optB88-vdW run on tetragonal SnCaO₂ (space group P4mm) finished: average electron effective mass = 0.41 m₀
DFT (r2SCAN) run on rhombohedral NaAsF₄ (space group R3̄m) (remark: doubtful) finished: average electron effective mass = 1.84 m₀